Calculated properties

P2Sr2Zn (Cmc2_1)
functional: HSE06
calculated energy band gap: 1.54 eV